Calculated properties

Crystal  Symmetry  Case  Theory  Result  measured
BaMg₂Bi₂  P3̄m1  -  r²SCAN  theoretical density 5.85 g/cm³; formation energy with respect to competing phases -101 meV per atom; cohesive energy (E_coh) 2.80 eV/atom  density 5.95 g/cm³ (Al2CaSi2 type, X-ray density)
Sc₂PbB₃  P3̄m1  -  r2SCAN+rVV10  theoretical density 6.55 g/cm³; formation energy with respect to competing phases 86 meV per atom; cohesive energy (E_coh) 5.77 eV/atom; D(EF) 0.41 per eV per atom  -
Rb₃₁BaAcTi₇O₃₂  P1  -  r2SCANh  theoretical density 4.07 g/cm³; formation energy with respect to competing phases 17 meV per atom  -
GaAs  P31m  -  r2SCAN+rVV10  theoretical density 5.20 g/cm³; formation energy with respect to competing phases 61 meV per atom; cohesive energy (E_coh) 3.43 eV/atom  GaAs (ZnS type, F-43m): cohesive energy 146 kcal/mol (atomization enthalpy at 298 K, thermochemical cycle); GaAs (zincblende, F-43m): density 5.32 g/cm³ (300 K)
Mg₅PtIn  P4/mmm  -  r²SCAN  theoretical density 4.88 g/cm³; formation energy with respect to competing phases 1 meV per atom; cohesive energy (E_coh) 2.78 eV/atom; D(EF) 0.33 per eV per atom  -
MgAl₂SnO₆  R3  -  r²SCAN  theoretical density 4.98 g/cm³; formation energy with respect to competing phases 73 meV per atom; cohesive energy (E_coh) 5.69 eV/atom  -
W4Pt2C3  P63/mmc  -  r²SCAN  theoretical density 17.63 g/cm³; formation energy with respect to competing phases 53 meV per atom; cohesive energy (E_coh) 7.52 eV/atom; D(EF) 0.37 per eV per atom  -
cubic platinum dibismuthide  -  without spin polarization  r2SCAN+rVV10  theoretical density 13.29 g/cm³; cohesive energy (E_coh) 3.97 eV/atom; D(EF) 0.27 per eV per atom  PtBi2 (pyrite, Pa-3): density 13.526 g/cm³ (298 K)
T2-MgAl₂C₂  -  -  GGA-PBEsol  theoretical density 2.98 g/cm³  -
Ta₃Co₂Ir₉Zn₄  Cmmm  -  r²SCAN  theoretical density 17.25 g/cm³; formation energy with respect to competing phases 72 meV per atom; cohesive energy (E_coh) 6.21 eV/atom; D(EF) 0.35 per eV per atom  -
YCo  P63/mmc  -  r²SCAN  theoretical density 5.36 g/cm³; formation energy with respect to competing phases -20 meV per atom; cohesive energy (E_coh) 4.54 eV/atom; D(EF) 0.55 per eV per atom  -
LaO(NO3)  P-62c  -  r²SCAN  theoretical density 4.64 g/cm³; formation energy with respect to competing phases 28 meV per atom; cohesive energy (E_coh) 5.15 eV/atom  -
Ti2PSe2  P63/mmc  -  r²SCAN  theoretical density 4.76 g/cm³; formation energy with respect to competing phases 9 meV per atom; cohesive energy (E_coh) 4.86 eV/atom; D(EF) 0.41 per eV per atom  -
RbWO₃  Pm3̄m  -  r²SCAN  theoretical density 8.44 g/cm³; formation energy with respect to competing phases 83 meV per atom; cohesive energy (E_coh) 5.67 eV/atom; D(EF) 0.20 per eV per atom  -
Pt₃Sn  P6̄m2  -  r²SCAN  theoretical density 17.89 g/cm³; formation energy with respect to competing phases 54 meV per atom; cohesive energy (E_coh) 5.41 eV/atom; D(EF) 0.39 per eV per atom  -
Ti₃Sn₂O₈  Pbam  -  r²SCAN  theoretical density 3.59 g/cm³; formation energy with respect to competing phases 68 meV per atom; cohesive energy (E_coh) 6.00 eV/atom  -
ZrInB  R-3m  no spin  r²SCAN  theoretical density 7.27 g/cm³; cohesive energy (E_coh) 5.39 eV/atom; D(EF) 0.254 per eV per atom  -
Ba₅V₃O₁₃  P6₃/m  -  r2SCAN+U  theoretical density 4.62 g/cm³; formation energy with respect to competing phases 46 meV per atom  -
KZr2ON2  P3m1  -  r²SCAN  theoretical density 5.31 g/cm³; cohesive energy (E_coh) 6.08 eV/atom; D(EF) 0.242 per eV per atom  -
CuBe₂GaSe₄  I4̄  -  r²SCAN  theoretical density 5.02 g/cm³; formation energy with respect to competing phases 18 meV per atom; cohesive energy (E_coh) 3.79 eV/atom  -
Cs2RbAl2AsSe3  P212121  -  r2SCAN+rVV10  theoretical density 3.96 g/cm³; formation energy with respect to competing phases 42 meV per atom; cohesive energy (E_coh) 3.54 eV/atom  -
Cs2Cd3S4  Ibam  -  r²SCAN  theoretical density 4.53 g/cm³; formation energy with respect to competing phases 22 meV per atom; cohesive energy (E_coh) 2.86 eV/atom  -
Ir2Ga  P2/m  -  r²SCAN  theoretical density 17.84 g/cm³; formation energy with respect to competing phases 41 meV per atom; cohesive energy (E_coh) 5.95 eV/atom; D(EF) 0.51 per eV per atom  -
WO₃ (tungsten(VI) oxide)  P6₃cm  -  r2SCAN+U  theoretical density 6.38 g/cm³; formation energy with respect to competing phases 11 meV per atom  WO3 (P21/c): density 7.16 g/cm³